DFT results

Q: What does GGA-PBEsol give for the (010) face of orthorhombic Au$_{2}$ZnAl$_{2}$ [Pmmn, no. 59] (6.5 Å film) (remark: doubtful)?
A: The average DOS within approximately ±0.2 eV of the Fermi level is 0.308 states/eV per atom.

Task: estimate the r²SCAN result for the (10$\bar{1}$0) face of trigonal HfPd$_{3}$Al$_{2}$ [P$\bar{3}$m1, no. 164] (7.7 Å film).
Answer: average DOS within approximately ±0.2 eV of the Fermi level 0.515 states/eV per atom

Task: estimate the HSEsol result for the (100) surface of YGe [Pnma] (15.8 Å film).
Answer: average DOS within approximately ±0.2 eV of the Fermi level 0.496 states/eV per atom

Task: estimate the LDA result for the (010) surface of TaNbN [P21/m] (9.3 Å film).
Answer: average DOS within approximately ±0.2 eV of the Fermi level 0.612 states/eV per atom

Task: estimate the HSE12s result for the (100) face of monoclinic Ti$_{2}$TaW$_{2}$Mo$_{4}$ [C2/m, no. 12] (12.7 Å film).
Answer: average DOS within approximately ±0.2 eV of the Fermi level 0.706 states/eV per atom

Q: What does r2SCAN+SOC give for the (101) face of B11 TiAg (13.5 Å film) (remark: doubtful)?
A: The average DOS within approximately ±0.2 eV of the Fermi level is 0.692 states/eV per atom.

Q: What does r²SCAN give for the (100) surface of Sc4CS3 [I4/mmm] (10.1 Å film)?
A: The average DOS within approximately ±0.2 eV of the Fermi level is 0.336 states/eV per atom.

Task: estimate the rev-vdW-DF2 result for cubic ScAu$_{2}$Al [Fm$\bar{3}$m, no. 225].
Answer: average DOS within approximately ±0.2 eV of the Fermi level 0.455 states/eV per atom and average electron speed at the Fermi level 7.023 10⁵ m/s

Task: estimate the LDA result for the (11-20) surface of ZrPtGe [P63mc] (8.6 Å film).
Answer: average DOS within approximately ±0.2 eV of the Fermi level 0.539 states/eV per atom

Task: estimate the GGA-PBEsol result for the (100) face of tetragonal CoPtNi$_{2}$ [I4/mmm, no. 139] (5.4 Å film) (remark: doubtful).
Answer: average DOS within approximately ±0.2 eV of the Fermi level 1.464 states/eV per atom

Task: estimate the HSE result for the (10$\bar{1}$0) face of C14 Mg$_{2}$Lu (5.1 Å film).
Answer: average DOS within approximately ±0.2 eV of the Fermi level 0.896 states/eV per atom

Task: estimate the r²SCAN result for the (010) surface of Sr2N2F [C2/c] (8.4 Å film).
Answer: average DOS within approximately ±0.2 eV of the Fermi level 0.464 states/eV per atom